## amorphous indium gallium zinc oxide with an atomic ratio of In:Ga:Zn = 2:1:2, O atom (bonded to 2 In, 1 Ga and 1 Zn; 2.79 Å from the defect) at an O vacancy holding two H (charge 0; as two H on metals; the missing O was bonded to 2 In and 1 Zn; nearest metals Zn at 2.0 Å, In at 2.1 Å, Zn at 2.9 Å, In at 3.1 Å and Zn at 3.4 Å)
DFT-r2SCAN results
remark: such values missed their lab check; a learned potential made the glass; includes a lasting rearrangement of the glass
electric quadrupole coupling constant C_Q of the O-17 nucleus: -2.12 MHz
ηQ: 0.26